First-principles data

Calculations on P on N's site next to P on N's site in wurtzite GaN (P63mc) (in its lowest form at each charge) with r2SCAN meta-GGA (remark: not checked against measurements) yield a V_rel (q = 0) of 28.7 Å^3, a biaxial strain coefficient of the formation energy, (001) plane, tensile strain positive, charge state q = 0 of -507 meV/%, a strain derivative of the defect formation energy for uniaxial stress along [100] (tensile strain positive), charge state 0, minimum over defect orientations of -174 meV/% and a highest slope of formation energy vs. tensile strain among defect orientations, uniaxial stress along [100], charge 0 of -165 meV/%.

Calculations on the gas-phase reaction IrCp(CO)(NH3) → IrCp(CO) + NH3 with PBE0-D3(BJ) (remark: not checked against measurements; a ground state's spin is unsure) yield a DH_298 (bond dissociation enthalpy) of 146.4 kJ/mol and a reaction entropy at 298 K and 1 bar of 156 J/(mol K).

With RPBE ΔSCF on r2SCAN+rVV10 geometries, we obtain for an N atom (bonded to 2 C and Hf, and to Ti of the surface; N-C 1.46 to 1.47 Å, N-Hf 2.20 Å, N-surface Ti 2.29 Å; one of 2 alike) of intact adsorbed Hf(NMe2)4 on clean TiN(100) (coverage 0.86 per nm²) (remark: not checked against measurements; the hole is probably overscreened in this small cell) a N 1s XPS chemical shift vs. N bonded to 2 C and Hf in tetrakis(dimethylamido)hafnium vapor with the work function of the adsorbate-free surface added of -1.13 eV.

Calculations on an isolated neutral Ar–In atom pair (lowest electronic state found, relative to the separate atoms) with scalar-relativistic LDA (remark: not checked against measurements) yield an energy relative to the separated atoms at R = 2 Å of 3.166 eV, an energy relative to the separated atoms at R = 2.2 Å of 1.432 eV, an energy relative to the separated atoms at R = 2.4 Å of 0.590 eV, an energy relative to the separated atoms at R = 2.6 Å of 0.187 eV, an energy relative to the separated atoms at R = 2.8 Å of 0.003 eV and an energy relative to the separated atoms at R = 3 Å of -0.071 eV.

With ωB97M-V with measured sublimation enthalpies and rev-vdW-DF2's formation energy of the solid, we obtain for the reaction MoCl4(g) + 8 SiH3Cl(g) → MoSi2(s) + 6 SiCl2(g) + 12 H2(g) (remark: this method missed its lab check) a ΔH(298 K) of reaction of 2.93 eV.

With rev-vdW-DF2, we obtain for the reaction Pt(CH3)2(Cp)* → Pt(CH3)(Cp)* + CH3* on Si-terminated PtSi(011) (axes b < a < c) (remark: this method puts whole depositions too far uphill; the surface itself rearranges) a ΔE_rxn (species adsorbed separately) of -1.14 eV.

With ωB97X-D3(BJ), we obtain for gaseous SiF(NH2) (name: amidofluorosilicon) a distance between the silicon and fluorine atoms of 1.627 Å, a distance between the silicon and nitrogen atoms of 1.703 Å and a θ_F-Si-N of 98 °.

Calculations on a C atom (bonded to H, 2 C and Ru; one of 5 alike) of intact adsorbed RuCp2 on bare W(110) (coverage 0.88 per nm²) with PBEsol ΔSCF on r2SCAN+rVV10 geometries (remark: its lab check passed, but had no case like this; partly dissociated, with a bond stretched by over 18%) yield a BE(C 1s) relative to the Fermi edge with single-line experimental calibration of 284.61 eV.

Calculations on a vacancy of In in bixbyite In2O3 (Ia-3) (charge -2, spin 1/2, on the In site with 6 O at a mean 2.19 Å, about C1 symmetry, nucleus: O with 4 In at 2.17 to 2.26 Å, 2.73 Å from the atom with the most spin) with r2SCAN on HSE06 geometries (remark: this charge is never the stable one; in a test radical the isotropic part was over 25% off the all-electron value) yield an a_iso(¹⁷O) of -5.10 MHz and a uniaxial hyperfine constant b of the oxygen-17 nucleus (A∥ = a + 2b) of -9.77 MHz.

With PBE0-D3(BJ), we obtain for gaseous GaHI2 a d_Ga-H (central atom-ligand bond) of 1.539 Å, a d_Ga-I (central atom-ligand bond) of 2.469 Å, an intrinsic atomic orbital partial charge on the central gallium of 0.38 e and a q(Ga) of the central atom from Bader analysis of 1.13 e.

Calculations on monoclinic (P21/c) Hf0.5Zr0.5O2 with Al on 12.5% of the cation sites, Ge on 6.25% of the cation sites and compensating vacancies on 3.12% of the O sites (stress-free, one quasi-random Hf13Zr13Al4Ge2O62 cell) with HSE06 on r2SCAN+rVV10 geometries (remark: not checked against measurements; the polar phase is strongly distorted) yield a HOMO offset relative to the polar orthorhombic Pca2_1 phase, with levels aligned at the anions of 0.07 eV and a conduction band minimum relative to that of the polar Pca21 phase (aligned at the anions) of -0.13 eV.

Calculations on an antiparallel bilayer of SnSe2 in AbC AcB stacking (at +2% biaxial strain, sites lettered from the bottom, anions in capitals) with DFT-LDA (remark: not checked against measurements) yield an absolute VBM position (referenced to the vacuum above) of -6.069 eV and a CB edge position vs. top vacuum level of -5.573 eV.